Computed values

[r2SCAN+rVV10] monoclinic TlRb3S3 (C2/m): average net Bader charge per Rb atom = 0.81 e, average net Bader charge per Tl atom = 0.84 e, average net Bader charge per S atom = -1.09 e
[r2SCAN+U+rVV10 shifted to the HSE06 gap] monoclinic CrYBr6 (C2): refractive index at 589 nm nearly normal to the ab plane = 2.04, RI at 589 nm (vibration direction 5° from a) = 2.09, n (E ∥ b, λ = 589 nm) = 2.09